Calculations on W2SSe3 [P2/m] (+2% biaxial strain in the (001) plane) with MACE-MPA-0+D3(BJ) (machine-learned potential) yield an average volume per atom of 20.4 Å^3/atom.

Calculations on Cd3HgS3Se [Pm] (+3% uniaxial strain along [001]) with PBEsol yield an average volume per atom of 26.0 Å^3/atom.

Calculations on orthorhombic TiSi [Cmmm] (+2% [100] uniaxial strain) with PBE yield an average volume per atom of 14.6 Å^3/atom.

Calculations on tetragonal HfZrC2O8 [I-4m2] with PBEsol yield an average volume per atom of 9.2 Å^3/atom.

With PBEsol, we obtain for orthorhombic HfSnS4 [Cmmm] (under an applied pressure of 1 GPa) a density of states within about 0.2 eV of the Fermi energy of 0.083 states/eV per atom.

With PBEsol, we obtain for tetragonal TiHfCN [P4/mmm] (under biaxial strain of +2% in the (001) plane) a density of states within about 0.2 eV of the Fermi energy of 0.316 states/eV per atom and a mean Fermi velocity ⟨vF⟩ of 6.349 10⁵ m/s.

Calculations on a two-dimensional structure of Ge2SSe (-1% equibiaxial in-plane strain) with PBE yield a calculated smallest direct gap of 1.044 eV.

Calculations on GaAlP2 [R3m] with GLLB-SC yield a hole effective mass mh* harmonically averaged over directions of 0.297 m0.

Calculations on tetragonal MgSnS2 [P4/mmm] with MACE-MPA-0 (machine-learned potential) yield an average volume per atom of 21.9 Å^3/atom.

With LDA, we obtain for orthorhombic Zr4CN3 [Cmmm] (+2% [001] uniaxial strain) a calculated bandgap energy of 0.00 eV.

Calculations on HfNbN2 [P4/mmm] (on the lattice of HfVN2) with LAK yield a density of states within about 0.2 eV of the Fermi energy of 0.402 states/eV per atom and a mean Fermi velocity ⟨vF⟩ of 8.721 10⁵ m/s.

With PBEsol, we obtain for tetragonal Sr2TiSnO6 [I4/m] (+1.5% [001] uniaxial strain) (remark: doubtful) a hole effective mass mh* harmonically averaged over directions of 1.808 m0.